DFT results

crystal  space group  method  formation energy per atom [eV atom⁻¹]
BaCa2N2  P-3m1  r2SCAN meta-GGA  -0.77
LaScS3  Pnma  r2SCAN+rVV10  -2.42
Ir2CuAl  Fm-3m  r2SCAN meta-GGA  -0.41
Li2HfZrSb2  P-4m2  r2SCAN+rVV10  -0.51
LiAcTe$_{2}$  #166  r2SCAN+rVV10  -1.59
NaAlSi$_{3}$  #156  r2SCAN+rVV10  0.09
TlH$_{4}$F$_{5}$  #88  r2SCAN+rVV10  -1.76
Ba2Rh3In  P63/mmc  r2SCAN meta-GGA  -0.28
Tl2Si2O5  P321  r2SCAN+rVV10  -2.25
BeAl$_{2}$Te$_{4}$  #121  HSE06+D3  -0.48
TiOBr  Pmmn  HSE06+D3  -2.38
NdNi2Sb2  P4/nmm  r2SCAN meta-GGA  -0.68